First-principles data

[rev-vdW-DF2] monoclinic Ta2Te3 in C2/m, #12: net magnetization = 0.00 μB per atom
[the study of doping limits (r²SCAN, against HSE06's band edges)] zircon-type VLuO4: p-type pinning level E_pin − E_VBM = 1.08 eV, n-type Fermi-level limit below E_C = -0.85 eV
[r2SCAN] tetragonal AlCo5Te2 in I4/mmm, #139: volume per atom = 17.6 Å³ per atom
[r²SCAN+rVV10] orthorhombic In14MnMgLiAs16 in Fmm2, #42: shear modulus μ = 25 GPa, modulus of elasticity in tension = 66 GPa
[r²SCAN+D4] Bi2O3 in P-4: ρ = 9.02 g/cm3, signed distance to the hull of all other phases (positive above) = 89 meV atom⁻¹ [measured: Bi2O3 (bismite, P21/c): density 9 g/cm³]
[r2SCAN] orthorhombic GeNb2Mo4S12 in Pnnm, #58: bulk modulus = 56 GPa
[r2SCAN] YMg4Cu in Cmmm, (230) surface: vacuum work function = 3.68 eV
[r2SCAN] orthorhombic Hf4BaN6 in Cmmm, #65: volume per atom = 16.6 Å³ per atom
[r2SCAN] Al2CoO4 spinel, (311) surface (remark: may be polar): E_surf = 1.93 J/m^2
[r2SCAN] orthorhombic Ni2Mg3 in Cmmm, #65, (110) surface, spin polarization neglected: vacuum work function = 3.20 eV
[r²SCAN with spin-orbit coupling] α-BiB3O6 in C2: spin splitting at the bottom of the conduction band with the r2SCAN meta-GGA = 133 meV, linear spin-splitting coefficient at the conduction band minimum (r2SCAN) = 0.63 eV Å, relative weight of the Rashba component in the r2SCAN conduction-band-edge spin texture = 15 %, single-axis share of the spin texture at the conduction band minimum in r²SCAN = 56 %, overall single-axis fraction of the CBM spin texture (r2SCAN) = 54 %, valley splitting at the valence band maximum (r2SCAN) = 0.000 meV
[r2SCAN] LaLu5Mg4Ga2HfGe3O24 in C2: ΔE_f = -3.01 eV per atom
[r²SCAN+rVV10] Cs8PdI6 in P4/mmm, (203) surface (remark: may be polar): E_surf = 0.23 J/m^2
[r2SCAN] Ba6SbO4(AsO4)3 in R3m, neutral O vacancy, O-rich: defect formation enthalpy ΔH_f = 1.97 eV
[r²SCAN+U] monoclinic TiNi2Li3O6 in C2, #5: net magnetization = 0.00 μB per atom
[r2SCAN] tetragonal Be4ZnSe5 in I-4, #82, (120) surface: E_surf = 0.52 J/m^2
[r2SCAN] AgCd2AlO4 in I-4: ΔE_f = -1.60 eV per atom
[r²SCAN+rVV10] rhombohedral PdMgO3 in R-3, #148: ΔE_f = -1.55 eV per atom
[r²SCAN+rVV10] rock-salt YTe: net magnetization = 0.00 μB per atom
[r2SCAN] Pd5In8 in Pm-3m: ΔE_f = -0.50 eV per atom
[r2SCAN] tetragonal CoZn3Se4 in I-42m, #121, (001) surface: E_surf = 0.61 J/m^2
[r2SCAN] PtIn in Pm-3m: volume per atom = 17.7 Å³ per atom
[r2SCAN] Ba2CaZn2 in I4/mmm, (001) surface: r2SCAN E_ads(N2, molecular) = -0.91 eV
[PBEsol] orthorhombic ReMo11Al8N24 in Amm2, #38, rich: N: surface energy γ of the lowest-energy face in its most stable termination at the nitrogen-rich limit = 1.65 J/m^2, work function Φ for the most stable facet and termination at the N-rich limit = 4.74 eV
[r2SCAN] triclinic NbSc4Sr2Ba3O13 in P-1, #2 (remark: the magnetic order is undecided): net magnetization = 0.04 μB per atom
[r²SCAN+U] triclinic Mo5VCa6O24 in P-1, #2: ΔE_f = -2.63 eV per atom
[r2SCAN] monoclinic Pd10Mn9Ge8 in Cm, #8, (11-1) surface: E_surf = 1.07 J/m^2
[r2SCAN] Ti2TaHg2N2 in P-3m1: volume per atom = 14.7 Å³ per atom
[r2SCAN] tetragonal Al8Be4Mg4LaSr2NaN16 in I-4, #82, (210) surface: ionisation energy = 3.58 eV
[r²SCAN+U] tetragonal V3La4SiO16 in P-4m2, #115: computed band gap = 0.14 eV
[r²SCAN+rVV10] triclinic SnIn10CdTe12Se6 in P1, #1: ρ = 5.54 g/cm3, signed distance to the hull of all other phases (positive above) = 40 meV atom⁻¹, cohesive energy = 3.04 eV per atom
[learned potential, on a structure that it relaxed and DFT didn't] orthorhombic Y2Se3 in Fddd, #70, (001) surface: ΔE_O* (MLFF energy and relaxation, not DFT-relaxed) = 0.82 eV, ΔE_S* (MLFF energy and relaxation, not DFT-relaxed) = 0.17 eV, ΔΔE_ads(O − S) with both relaxation and energies from a machine-learning interatomic potential and no DFT relaxation = 0.66 eV